compound, functional, remark, enthalpy of activation at 298 K (one step) [kJ mol⁻¹], one-step activation entropy at 298 K and 1 bar [J/(mol K)]
gas-phase reaction Nb(OiPr)5 → NbH(OiPr)4 + Me2CO, PBE0-D3(BJ), not checked against measurements; the saddle lies below the separated products, 154.5, -17
the gas-phase reaction PH2(vinyl) → PH + C2H4, PBE0-D3(BJ), not checked against measurements; the saddle lies below the separated products; the products need a change of spin, 194.8, 1